At the PBEsol level, Ag₂HgGeSe₄(100) (space group I4̄2m, tetragonal) (t_film = 8.8 Å) shows a surface energy of 0.43 J/m2.
At the LDA level, the (010) surface of Ba2MgAl2As4 (space group C2/m) (4.0 Å film) (remark: doubtful: it includes the strain energy of another functional's geometry) shows a surface energy of 0.68 J/m2.
At the r²SCAN level, MgRh₅Zn₄(110) (space group P4/mmm, tetragonal) (t_film = 8.5 Å) shows a surface energy of 1.81 J/m2.
At the HSE06 level, WPt₃(0001) (space group P6₃/mmc, hexagonal) (t_film = 9.2 Å) (remark: doubtful: it includes the strain energy of another functional's geometry) shows a surface energy of 1.97 J/m2.